Simulation summary

Compound & Symmetry & Method & Remark & Result & experiment \\
\hline
MgCd5Se6 & C222 & DFT (r2SCAN) & - & CBM effective mass 0.12 m_e & - \\
C$_{18}$H$_{15}$IF$_3$NO & P1, triclinic & rVV10 & doubtful: the cell isn't fully relaxed; without LO-TO splitting & ω$_{max}$(Γ) 3293 cm-1 & - \\
zinc blende aluminum nitride & - & hybrid DFT (HSE06) & - & lattice parameter a 4.364 Å; calculated density 3.275 g/cm^3; average distance from each atom to its closest neighbor 1.890 Å; d$_{min}$(N–first shell) 1.890 Å; longest N bond length in the first coordination shell 1.890 Å & a = 4.38 Å (zincblende, metastable polytype); AlN (P63mc): density 3.23 g/cm³ (298 K) \\
Sn5Ge2C3 & R3m & DFT (PBEsol) & - & atomic volume 20.5 Å³ per atom & - \\